Calculated properties

According to HSE06, H on the O site (next to 2 Si) in K2NiF4-type dicalcium silicate (sublattice concentration 1/20) has an a-axis lattice constant of 3.582 Å, a unit-cell edge length c of 11.65 Å, an average of the 2 shortest interatomic distances from the doping site of 1.843 Å and a relative change in volume per atom of 1.083 %.

According to r²SCAN, CsF2 (cesium fluoride) (I4/mmm) has an a-axis lattice constant of 4.178 Å, a unit-cell edge length c of 7.270 Å, a density of 4.474 g/cc, a ⟨d_NN⟩ of 2.231 Å and an average distance d_avg from Cs to the 2 nearest atoms of 2.615 Å.

According to GGA-PBEsol, Pb7Se5Te2 (C2/m) has an a-axis lattice constant of 7.584 Å, a b lattice parameter of 4.384 Å and a unit-cell edge length c of 25.18 Å.

At the r²SCAN level, CoBaSe2O8 (R-3) shows an a-axis lattice constant of 5.033 Å and a unit-cell edge length c of 22.45 Å.

According to r2SCAN+D3(BJ), Cl substituting for S (next to 2 Hf and 1 V) in Hf2ZrVS8 (P2/m) (1 in 16) has an a-axis lattice constant of 6.210 Å, a b lattice parameter of 3.585 Å, a unit-cell edge length c of 11.64 Å, an average of the 3 shortest interatomic distances from the doping site of 2.618 Å and a relative change in volume per atom of 1.378 %.

According to r²SCAN, CdAl15Cu8Co4Ru4 (I4mm) has an a-axis lattice constant of 5.947 Å and a unit-cell edge length c of 23.29 Å.

According to r²SCAN, the Mg-La-Bi compound MgLa3Bi5 (P6_3/mcm) has an a-axis lattice constant of 9.852 Å and a unit-cell edge length c of 6.594 Å.

According to GGA-PBEsol, the Hf-Nb-Fe compound HfNb2Fe9 (R-3m) has an a-axis lattice constant of 4.715 Å and a unit-cell edge length c of 23.02 Å.

According to r²SCAN, the Y-Pd-Ag compound Y2PdAg (P4/mmm) has an a-axis lattice constant of 3.547 Å and a unit-cell edge length c of 7.191 Å.

At the r²SCAN level, Zn on the Sn site (site 1 of 3) in Sr-Mg-Ga-Sn compound Sr2MgGa3Sn4 (C222) (sublattice concentration 1/12) shows an a-axis lattice constant of 6.919 Å, a b lattice parameter of 6.893 Å, a unit-cell edge length c of 11.02 Å, an average of the 4 shortest interatomic distances from the doping site of 2.581 Å and a relative change in volume per atom of -2.089 %.

According to r²SCAN, Sc substituting for Hf in HfTa5C6 (P-3m1) (1 in 4) has an a-axis lattice constant of 3.174 Å, a unit-cell edge length c of 15.54 Å, an average of the 6 shortest interatomic distances from the doping site of 2.301 Å and a relative change in volume per atom of -0.065 %.

According to r²SCAN, SrCaMnSe3 (Cmcm) (remark: not the ground state) has an a-axis lattice constant of 4.200 Å, a b lattice parameter of 13.78 Å and a unit-cell edge length c of 11.13 Å.

According to r²SCAN, Ni on the Si site in CrMnIrSi (chromium manganese iridium silicide) (F-43m) (sublattice concentration 1/8) has an a-axis lattice constant of 6.013 Å, an average of the 8 shortest interatomic distances from the doping site of 2.643 Å and a relative change in volume per atom of -1.563 %.

According to r²SCAN, Se on the P site (site 2 of 3) in In6P3AsSb2 (Pm) (sublattice concentration 1/6) has an a-axis lattice constant of 7.595 Å, a b lattice parameter of 4.403 Å, a unit-cell edge length c of 10.71 Å, an average of the 4 shortest interatomic distances from the doping site of 2.785 Å and a relative change in volume per atom of 2.392 %.

At the r²SCAN level, Te on the Sb site (site 4 of 4) in Ga5Al2Sb7 (gallium aluminum antimonide) (I-4m2) (sublattice concentration 1/14) shows an a-axis lattice constant of 4.383 Å, a unit-cell edge length c of 42.89 Å, an average of the 4 shortest interatomic distances from the doping site of 2.746 Å and a relative change in volume per atom of 1.413 %.

According to GGA-PBEsol, Gd on the La site in LaPdSi (lanthanum palladium silicide) (I4_1md) (25% Gd substitution) has an a-axis lattice constant of 4.186 Å, a unit-cell edge length c of 14.54 Å, an average of the 12 shortest interatomic distances from the doping site of 3.182 Å and a relative change in volume per atom of -2.071 %.

According to GGA-PBEsol, Gd3InO6 (gadolinium indium oxide) (Cmc2_1) has an a-axis lattice constant of 8.971 Å, a b lattice parameter of 11.24 Å and a unit-cell edge length c of 5.597 Å.

According to r²SCAN, Al on the Si site (6-fold site) in Yb3Cu4Si4 (ytterbium copper silicide) (C2/m) (sublattice concentration 1/12) has an a-axis lattice constant of 7.742 Å, a b lattice parameter of 13.49 Å, a unit-cell edge length c of 4.138 Å, an average of the 6 shortest interatomic distances from the doping site of 2.568 Å and a relative change in volume per atom of 0.778 %.

According to r2SCAN+D3(BJ), vanadium on the Hf site in Zr2HfS4Se2 (P3m1) (sublattice concentration 1/4) has an a-axis lattice constant of 3.675 Å, a unit-cell edge length c of 17.86 Å, an average of the 6 shortest interatomic distances from the doping site of 2.515 Å and a relative change in volume per atom of -1.488 %.

At the r²SCAN level, Se substituting for Cl in K2MnCl6 (Fm-3m) (1 in 24) shows an a-axis lattice constant of 9.693 Å, a mean shortest interatomic distance from the doping site of 2.404 Å and a relative change in volume per atom of 0.582 %.

At the r²SCAN level, Sb on the Sn site in Ti-Nb-Zn-Sn compound TiNbZnSn (Pmmm) (sublattice concentration 1/8) shows an a-axis lattice constant of 3.960 Å, a b lattice parameter of 4.069 Å, a unit-cell edge length c of 4.299 Å, an average of the 12 shortest interatomic distances from the doping site of 2.913 Å and a relative change in volume per atom of 0.055 %.

According to r²SCAN, Zr on the Au site in A15 AuTa3 (Pm-3n) (sublattice concentration 1/8) has an a-axis lattice constant of 5.227 Å, an average of the 12 shortest interatomic distances from the doping site of 2.931 Å and a relative change in volume per atom of 0.933 %.

According to r²SCAN, B on the Al site (site 2 of 5) in ordered Ga0.375Al0.625P0.625Sb0.375 (Pmm2) (sublattice concentration 1/10) has an a-axis lattice constant of 4.001 Å, a b lattice parameter of 4.018 Å, a unit-cell edge length c of 22.66 Å, an average of the 4 shortest interatomic distances from the doping site of 2.199 Å and a relative change in volume per atom of -2.959 %.

At the HSE06 level, Ge on the B site in BaBF5 (Pmn2_1) (sublattice concentration 1/4) shows an a-axis lattice constant of 5.015 Å, a b lattice parameter of 8.993 Å, a unit-cell edge length c of 4.553 Å, an average of the 4 shortest interatomic distances from the doping site of 1.812 Å and a relative change in volume per atom of 5.054 %.

According to HSE06, Cu on the Al site (6-fold site) in sillimanite (Al2SiO5) (sublattice concentration 1/8) has an a-axis lattice constant of 7.691 Å, a b lattice parameter of 5.796 Å, a unit-cell edge length c of 7.511 Å, an average of the 6 shortest interatomic distances from the doping site of 1.969 Å and a relative change in volume per atom of 0.743 %.

According to r²SCAN, ZrMoGe (Pnma) has an a-axis lattice constant of 7.040 Å, a b lattice parameter of 3.569 Å, a unit-cell edge length c of 8.348 Å, a density of 8.227 g/cc, a ⟨d_NN⟩ of 2.645 Å and an average distance d_avg from Zr to the 15 nearest atoms of 3.144 Å.

At the r2SCAN+D3(BJ) level, Y2OBr2 (C2/m) shows an a-axis lattice constant of 19.81 Å, a b lattice parameter of 3.887 Å, a unit-cell edge length c of 6.634 Å, a density of 4.625 g/cc, a ⟨d_NN⟩ of 2.486 Å and an angle between the a and c axes of the conventional cell of 96.35 deg.

At the r²SCAN level, Cd on the Ag site in Ni-Ag-Cu compound Ni3AgCu4 (Pmm2) (sublattice concentration 1/4) shows an a-axis lattice constant of 2.583 Å, a b lattice parameter of 7.118 Å, a unit-cell edge length c of 5.152 Å, an average of the 12 shortest interatomic distances from the doping site of 2.632 Å and a relative change in volume per atom of 0.463 %.

According to r²SCAN, Cd on the Hg site in AgHg2GaTe4 (silver mercury gallium telluride) (I-42m) (sublattice concentration 1/8) has an a-axis lattice constant of 6.468 Å, a unit-cell edge length c of 12.64 Å, an average of the 4 shortest interatomic distances from the doping site of 2.833 Å and a relative change in volume per atom of 0.001 %.

According to r²SCAN, Al6P5Sb (P3m1) has an a-axis lattice constant of 3.946 Å and a unit-cell edge length c of 19.41 Å.

According to r²SCAN, Ag on the Cu site in Cu-Al compound CuAl7 (P4/mmm) (sublattice concentration 1/8) has an a-axis lattice constant of 3.970 Å, a unit-cell edge length c of 7.811 Å, an average of the 12 shortest interatomic distances from the doping site of 2.815 Å and a relative change in volume per atom of 0.732 %.

At the r²SCAN level, Ga substituting for Ge in NbNiGe (I4/mmm) (1 in 10) shows an a-axis lattice constant of 3.632 Å, a unit-cell edge length c of 12.97 Å, an average of the 9 shortest interatomic distances from the doping site of 2.553 Å and a relative change in volume per atom of 0.020 %.